Calculated properties

AMSET without the carriers' screening of phonons (r2SCAN's bands fitted to HSE06's, with spin-orbit coupling) predicts that CdGeN₂ (Pna2₁) has a σ (AMSET, n_e = 10¹⁹ cm⁻³, T = 600 K) of 132 S/cm.